{"compound": "low-density a-InGaZnO₄ model with ρ = 5.24 g·cm⁻³", "system": "O atom (bonded to 1 In and 2 Zn; 2.64 Å from the defect) at interstitial H (charge -1; as H on metal; nearest metals In at 1.9 Å, In at 2.1 Å, Ga at 3.1 Å, Zn at 3.3 Å and Zn at 3.5 Å)", "method": "DFT (r2SCAN)", "remark": "such values missed their lab check; a learned potential made the glass; usually not the lowest form at this charge", "¹⁷O NMR quadrupolar coupling parameter C_Q [MHz]": 5.01, "quadrupole asymmetry parameter η": 0.27}